DFT results

HISS run on CdAl4P4Te in R3m, -2% uniaxial deformation along [11-20] finished: calculated energy band gap = 0.82 eV
MACE-MPA-0 (machine-learned potential) run on NbPd2Zn in I4/mmm finished: stiffness matrix element C44 = 77.01 GPa, highest Γ-point phonon frequency of the simulation cell = 219.7 cm-1, Poisson's ratio from the Hill-averaged bulk and shear moduli = 0.350
r²SCAN run on PtLi2Cu4 in I4/mmm finished: E_f = -0.11 eV atom⁻¹
r²SCAN run on Ga4AlN2As3 in R3m finished: lowest zone-center optical phonon frequency (negative if imaginary) = 49.82 cm-1